Calculated properties

When a film, in (110) orientation, of cadmium sulfide (CdS) (approx. thickness 10 Å, O instead of the outermost S) is calculated with HSE06@PBE, the calculated E_g (direct) is 1.643 eV.